Simulation summary

GGA-PBEsol predicts that copper at the manganese position in Ni2PtMnN (#123) (substituted fraction x = 1/8) (remark: doubtful: it relaxed to a cell whose proportions differ from the given one's by over 8%) has a DOS near EF (about ±0.4 eV) of 0.997 states/eV per atom, a near-EF spin polarization of -1.44 %, a net spin magnetization integrated over the cell of 3.973 μ_B and a highest spin moment of any atom of 2.712 μ_B. r2SCAN+D3(BJ)-ATM predicts that Pt5SnSb (P4/mmm) has a DOS near EF (about ±0.4 eV) of 0.353 states/eV per atom. MS2 gives tellurium at the bismuth position in BiZnCu (#216) (dopant: Te, 25%) (remark: doubtful) a DOS near EF (about ±0.4 eV) of 0.277 states/eV per atom. GGA-PBEsol predicts that WMo2Ge4Si2 (Fmm2) has a DOS near EF (about ±0.4 eV) of 0.210 states/eV per atom. SCAN+rVV10 predicts that cadmium at the silver position (next to 8 Ag and 4 Cu) in Cu4Ag5 (#157) (dopant: Cd, 20%) has a DOS near EF (about ±0.4 eV) of 0.272 states/eV per atom. GGA-PBEsol predicts that a neutral missing silver atom in InAg2Au (#139) (periodic cell with 36 atoms) has a DOS near EF (about ±0.4 eV) of 0.296 states/eV per atom. MS-B86bl predicts that Zn3Hf5 (#123) has a DOS near EF (about ±0.4 eV) of 0.620 states/eV per atom. SG4 predicts that tantalum at the yttrium position (13-fold site) in ZnCo2Y6 (#71) (substituted fraction x = 1/24) has a DOS near EF (about ±0.4 eV) of 1.019 states/eV per atom. GGA-PBEsol predicts that a neutral Ti vacancy in Ti3Cu (Pm-3n) (32-atom cell) has a DOS near EF (about ±0.4 eV) of 1.257 states/eV per atom. r²SCAN predicts that indium at the magnesium position in ZnPdMgBa (#160) (substituted fraction x = 1/8) has a DOS near EF (about ±0.4 eV) of 0.534 states/eV per atom. rVV10 gives a neutral missing tungsten atom (site 1 of 2) in W3TaS8 (#44) (periodic cell with 24 atoms) a DOS near EF (about ±0.4 eV) of 0.412 states/eV per atom. LAK gives molybdenum at the tungsten position in Pd2W (#139) (dopant: Mo, 20%) a DOS near EF (about ±0.4 eV) of 0.677 states/eV per atom. r²SCAN gives a neutral missing rhodium atom in Ga2Rh3Ca (#191) (periodic cell with 36 atoms) a DOS near EF (about ±0.4 eV) of 0.518 states/eV per atom. r2SCAN+rVV10 predicts that NiMgSi (#129) has a DOS near EF (about ±0.4 eV) of 0.498 states/eV per atom. HSE06 gives WSiC2 (R3m) a DOS near EF (about ±0.4 eV) of 0.277 states/eV per atom. GGA-PBEsol predicts that a neutral hafnium-on-aluminum antisite (site 2 of 2) in Al3Au2RhZrHf2 (#38) (periodic cell with 36 atoms) has a DOS near EF (about ±0.4 eV) of 0.522 states/eV per atom. HSEsol predicts that B substituting for N in Sr4In2N (I41/amd) (1 in 4) (remark: doubtful: a missing or small moment may come from starting with too little spin, or none) has a DOS near EF (about ±0.4 eV) of 0.515 states/eV per atom. r2SCAN-L predicts that vanadium at the silicon position (site 1 of 3) in Fe11Si5 (#221) (dopant: V, 20%) has a DOS near EF (about ±0.4 eV) of 0.739 states/eV per atom, a near-EF spin polarization of 20.93 %, a net spin magnetization integrated over the cell of 14.66 μ_B and a highest spin moment of any atom of 2.620 μ_B. r2SCAN+D3(BJ) gives Re6Ta6S23Cl (#1) a DOS near EF (about ±0.4 eV) of 0.238 states/eV per atom. HSE06+D3(BJ) gives tantalum at the molybdenum position (next to 6 S) in ReMo3S6Se2 (#44) (substituted fraction x = 1/6) a DOS near EF (about ±0.4 eV) of 0.106 states/eV per atom. r²SCAN predicts that Cu2MgO4 (#74) (remark: doubtful) has a DOS near EF (about ±0.4 eV) of 0.461 states/eV per atom, a highest spin moment of any atom of 0.682 μ_B and a near-EF spin polarization of -62.07 %. r²SCAN predicts that δ-Al3Pd2 (#164) has a DOS near EF (about ±0.4 eV) of 0.227 states/eV per atom. GGA-PBEsol predicts that P substituting for C in SrHfB2C2 (P-3m1) (1 in 8) has a DOS near EF (about ±0.4 eV) of 0.245 states/eV per atom. HSE06 gives Sn4CdTe5 (#139) a DOS near EF (about ±0.4 eV) of 0.071 states/eV per atom. MGGAC predicts that Sc4AsTe4 (#12) has a DOS near EF (about ±0.4 eV) of 0.341 states/eV per atom. OFR2 gives a neutral missing hafnium atom (next to 3 S) in Hf3SSeTe4 (#156) (periodic cell with 36 atoms) (remark: doubtful: the cell, or its vacuum, may be too small for this result) a DOS near EF (about ±0.4 eV) of 0.209 states/eV per atom. r2SCAN+SOC gives a neutral missing tin atom in SnPd3 (#139) (periodic cell with 32 atoms) a DOS near EF (about ±0.4 eV) of 0.448 states/eV per atom. HSEsol predicts that ZrY5Sb6 (#12) has a DOS near EF (about ±0.4 eV) of 0.217 states/eV per atom. r2SCAN+SOC gives hafnium at the zirconium position in Al5CuZr2 (#55) (substituted fraction x = 1/8) a DOS near EF (about ±0.4 eV) of 0.251 states/eV per atom. r²SCAN gives tin at the niobium position in Co6NbTi (#187) (substituted fraction x = 1/6) a DOS near EF (about ±0.4 eV) of 1.096 states/eV per atom. vdW-DF-C09 gives a neutral missing oxygen atom (site 6 of 8) in Ti4La3CaO12 (#6) (periodic cell with 40 atoms) a DOS near EF (about ±0.4 eV) of 0.403 states/eV per atom. SCAN+rVV10 predicts that Ti4Zr3N7 (#166) has a DOS near EF (about ±0.4 eV) of 0.371 states/eV per atom.